{"formula": "monoclinic MgCd2ZnSe4", "sg": "Pm", "xc": "MACE-MPA-0 (machine-learned potential)", "minimum optical phonon frequency ω_min at the Γ point (imaginary modes negative) [1/cm]": 32.05}
{"formula": "AgBiPCl", "case": "nanosheet, biaxial in-plane strain ε = -1%", "xc": "LDA", "minimum optical phonon frequency ω_min at the Γ point (imaginary modes negative) [1/cm]": 52.88}
{"formula": "orthorhombic Ni2PdIn3", "sg": "Cmmm", "xc": "PET-OMat-S (machine-learned potential)", "minimum optical phonon frequency ω_min at the Γ point (imaginary modes negative) [1/cm]": 64.35}
{"formula": "SnGeSi2O8", "sg": "Immm", "case": "+3% shear strain between [001] and [100]", "xc": "PBEsol", "minimum optical phonon frequency ω_min at the Γ point (imaginary modes negative) [1/cm]": 132.1, "average ε∞": 3.998, "polarization-averaged long-wavelength refractive index": 2.000}
{"formula": "orthorhombic Ga3Al2Sb2As3", "sg": "Imm2", "xc": "PET-MAD-S 1.6 (machine-learned potential)", "minimum optical phonon frequency ω_min at the Γ point (imaginary modes negative) [1/cm]": 55.15}
{"formula": "orthorhombic Cd2SbTaAs4", "sg": "Pmm2", "xc": "PBEsol", "minimum optical phonon frequency ω_min at the Γ point (imaginary modes negative) [1/cm]": 18.42}
{"formula": "Al2Mo", "sg": "Fm-3m", "xc": "LDA", "minimum optical phonon frequency ω_min at the Γ point (imaginary modes negative) [1/cm]": 257.9}
{"formula": "orthorhombic Mg3CdS3Se", "sg": "Amm2", "xc": "PET-MAD-S 1.6 (machine-learned potential)", "minimum optical phonon frequency ω_min at the Γ point (imaginary modes negative) [1/cm]": 52.37}